DFT results

- fluorite CdF₂: GGA-PBE min. optical phonon freq. at Γ (imag. as negative) 194.7 cm⁻¹
- Ni: LDA bulk elastic modulus 256 GPa [lab value: bulk modulus = 177.3 GPa (soft)]
- HfMo₂N₃ (P6̄m2), -2.4% (0001) biaxial strain: r²SCAN strain perpendicular to the (0001) plane 1.368 %
- Ga3Al3N4As2 (Pmm2): GGA-PBEsol average volume per atom 14.1 Å^3/atom